Calculated properties

Compound; Space group; Method; Bulk modulus [GPa]
cubic LiZnP (lithium zinc phosphide); F-43m; GGA-PBEsol; 70